Calculated properties

Compound  Symmetry  Theory  ⟨ε_2^inter⟩ (800–2500 nm)
Cu2AsSe2S  Cmc21  r2SCAN  5.8